{"compound": "clean AlSb (110)", "system": "reaction H2S(g) → SH* + H* (dissociative adsorption; SH goes to the Al atom and H to the Sb atom) at two bonded surface atoms (bare Al and bare Sb), 1.61 nm² supercell", "method": "r2SCAN+rVV10", "S-Al internuclear distance across the new bond in the optimized product structure [Å]": 2.20, "H-Sb internuclear distance across the new bond in the optimized product structure [Å]": 1.78}